Zr4SnS7Se3 (space group P3m1) was studied in vdW-DF3-opt2, where its calculated band-gap energy equals 0.44 eV.

Within SOGGA11-X, AtIBr2 (space group Cmc2_1) (at 2 GPa) is found to have a calculated band-gap energy of 2.43 eV.

Within r2SCAN, Ti2CuAl (space group Pmmm) (at 8 GPa) is found to have an a-axis lattice constant of 2.811 Å, a b of 3.882 Å, a c-axis length of 10.40 Å, a theoretical density of 5.450 g/cc, a mean distance to the closest neighbouring atom of 2.538 Å and a min. Ti–1NN distance of 2.465 Å.

Mn3STe2 (space group Imm2) (on the lattice of Zn3STe2) was studied in r2SCAN, where its magnetic moment per atom equals 2.49 μ_B/atom.

ZnPbHg4S2Se4 (space group Cm) was studied in HSE06, where its calculated band-gap energy equals 1.11 eV.

AsTe (space group Fm-3m) (+1% uniaxial strain along [001]) was studied in PBEsol, where its average DOS within approximately ±0.2 eV of the Fermi level equals 0.506 states/eV per atom, its average electron speed at the Fermi level equals 15.50 10⁵ m/s, its E_strain equals 0.959 meV atom⁻¹ and its uniaxial stress (+ tensile, − compressive) equals 1.430 GPa.

V3PbC (space group Cmcm) was studied in LDA, where its average DOS within approximately ±0.2 eV of the Fermi level equals 0.704 states/eV per atom.

Within BEEF-vdW, LaAu2Si2 (space group P4/nmm) is found to have a ΔE_f of -0.54 eV/atom.

Gd3AsO7 (space group C2221) (on the lattice of Gd3NbO7) was studied in PBEsol, where its largest local spin magnetic moment μ_spin equals 6.780 μB.

Within PET-OMat-S (machine-learned potential), Rb2TlAlCl6 (space group P4/mmm) (remark: without LO-TO splitting) is found to have an ω_max(Γ) of 553 cm⁻¹.

Within DD-RSH-CAM, La2STeH2 (space group P-3m1) (+3% uniaxial strain along [1-100], other dimensions held) is found to have a calculated band-gap energy of 2.58 eV.

TiWIr6 (space group P-6m2) was studied in rev-vdW-DF2, where its average DOS within approximately ±0.2 eV of the Fermi level equals 0.406 states/eV per atom.

Within MACE-MPA-0 (machine-learned potential), Y3PdCd2 (space group P-3m1) is found to have a lowest Γ-point phonon frequency excluding acoustic modes (imaginary reported as negative) of 29.99 cm⁻¹.

W2TiS2Se4 (space group P3m1) (-1.2% uniaxial strain along [11-20]) was studied in rev-vdW-DF2, where its average DOS within approximately ±0.2 eV of the Fermi level equals 0.279 states/eV per atom, its E_strain equals 1.576 meV atom⁻¹ and its uniaxial stress (+ tensile, − compressive) equals -2.011 GPa.

Within PBEsol, Sc2Zr3Co2 (space group C2/m) (at 6 GPa) is found to have a calculated band-gap energy of 0.00 eV.

NbAl6 (space group C2/m) (-1.6% uniaxial strain along [001]) was studied in PET-OMat-S (machine-learned potential), where its V/N equals 16.6 Å3/atom.